Simulation summary

Crystal	Case	Theory	Remark	Ligand uptake energy (negative = exothermic) [eV]
fluorinated α-Al2O3(0001), θ(F) = 15.3 nm⁻²	reaction Al* + F* + HCOOH(g) → Al(HCOO)* + HF(g) at a top Al atom (originally bonded to 3 O and 3 F), 1.37 nm² cell	rev-vdW-DF2//r2SCAN+rVV10	not checked against measurements	0.61
ZnO(10-10) (wurtzite, P6_3mc, bare surface)	reaction ZnCl2* + en(g) → ZnCl2(en)* (en = ethylenediamine) at a top Zn atom (originally bonded to 3 O), 1.34 nm² cell	ωB97M-V//r2SCAN+rVV10	not checked against measurements; a state may be metastable	-2.01
MgF2(110) facet	reaction Mg* + F* + SiCl4(g) → MgCl* + SiFCl3(g) at a top Mg atom (originally bonded to 5 F), 1.58 nm² cell	HSE06-D3(BJ)//r2SCAN+rVV10	not checked against measurements; a state may be metastable	0.28
fivefold-coordinated site on the α-AlF3 (01-12) surface	reaction AlI2* + F* + HI(g) → AlI3* + HF(g) at a top Al atom (originally bonded to 5 F), 1.92 nm² cell	HSE06-D3(BJ)//r2SCAN+rVV10	not checked against measurements; a state may be metastable	1.34
amorphous-state HfF4	reaction HfI* + F* + SiI4(g) → HfI2* + SiFI3(g) at a top Hf atom (originally bonded to 6 F), 1.39 nm² cell	ωB97M-V//r2SCAN+rVV10	not checked against measurements; one site of one small amorphous model	-0.15
bare β-Ga2O3(010)	reaction Ga(tfac)* + Htfac(g) → Ga(tfac)2* + H* (on O) (tfac = trifluoroacetylacetonate) at a top Ga atom (originally bonded to 3 O), 1.37 nm² cell	HSE06-D3(BJ)//r2SCAN+rVV10	not checked against measurements; crowded by its periodic images; the surface is metastable, as it has a lower form	-2.70
sixfold-coordinated site on GaF3(01-12)	reaction Ga(CH3)* + F* + Al(CH3)3(g) → Ga(CH3)2* + AlF(CH3)2(g) at a top Ga atom (originally bonded to 6 F), 2.01 nm² cell	RPBE//r2SCAN+rVV10	not checked against measurements; a state may be metastable	-0.54
HfF4(100) facet	reaction Hf(C2H5)* + F* + Zn(C2H5)2(g) → Hf(C2H5)2* + ZnF(C2H5)(g) at a top Hf atom (originally bonded to 6 F), 1.52 nm² cell	ωB97M-V//r2SCAN+rVV10	not checked against measurements	1.51
non-crystalline HfO2 with 6.7 F atoms per square nanometre	reaction Hf(OCH3)2* + F* + Si(CH3)3(OCH3)(g) → Hf(OCH3)3* + SiF(CH3)3(g) at a top Hf atom (originally bonded to 5 F and 1 O), 1.19 nm² cell	rev-vdW-DF2//r2SCAN+rVV10	not checked against measurements; one patch of a glass that a learned potential made; the surface is metastable, as it has a lower form	-0.23
fluorinated monoclinic ZrO2(-111), with 18.0 F per nm²	reaction ZrBr3* + F* + SiBr4(g) → ZrBr4* + SiFBr3(g) at a top Zr atom (originally bonded to already come out onto the surface, 6.4 Å from its site, and has 6 F), in a rebuilt form of the surface, 1.33 nm² cell	HSE06-D3(BJ)//r2SCAN+rVV10	not checked against measurements; a state may be metastable; includes a rearrangement of the surface; the surface has many rebuilt forms, and lower ones may exist; the surface is metastable, as it has a lower form	-0.23
NiCl2(10-14) facet	reaction Ni* + Cl* + Hacac(g) → Ni(acac)* + HCl(g) at a top Ni atom (originally bonded to 5 Cl), 1.44 nm² cell	RPBE//r2SCAN+rVV10	not checked against measurements	0.84
ZnF2(110) with one added ZnF2 unit	reaction Zn* + F* + Hacac(g) → Zn(acac)* + HF(g) at the added Zn atom (originally bonded to 5 F), 1.65 nm² cell	HSE06-D3(BJ)//r2SCAN+rVV10	not checked against measurements	-0.96
YF3(010) facet	reaction Y(NMe2)2* + F* + Ga(NMe2)3(g) → Y(NMe2)3* + GaF(NMe2)2(g) at a top Y atom (originally bonded to 8 F), 1.66 nm² cell	rev-vdW-DF2//r2SCAN+rVV10	not checked against measurements; a state may be metastable	2.60
CuCl2(001) facet	reaction Cu* + Cl* + HI(g) → CuI* + HCl(g) at a top Cu atom (originally bonded to 4 Cl), 1.67 nm² cell	r2SCAN+rVV10	not checked against measurements; a lower magnetic state may exist	-0.19
(100) surface of β-ZrF4	reaction Zr* + F* + Ga(NMe2)3(g) → Zr(NMe2)* + GaF(NMe2)2(g) at a top Zr atom (originally bonded to 6 F), 1.54 nm² cell	HSE06-D3(BJ)//r2SCAN+rVV10	not checked against measurements	-0.12
InF3(01-12) facet	reaction In* + TMEDA(g) → In(TMEDA)* (TMEDA = tetramethylethylenediamine) at a top In atom (originally bonded to 6 F), 1.17 nm² cell	rev-vdW-DF2//r2SCAN+rVV10	not checked against measurements	-2.07